crystal, symmetry, case, theory, remark, core-level O 1s binding-energy shift (relative to the perfect crystal) [eV], initial-state part of the O 1s shift (relative to the perfect crystal) [eV], final-state (screening) part of the O 1s shift (relative to the perfect crystal) [eV]
wurtzite ZnO, P63mc, "defect pair of substitutional Ag on the Zn site and substitutional Ga on the Zn site, charge 0, atom: O with 1 Ga at 1.82 Å, 2 Zn at 1.96 to 1.97 Å and 1 Ag at 2.37 Å, 1.8 Å from the defect", r²SCAN ΔSCF, such values missed their lab check, 0.07, 0.06, 0.01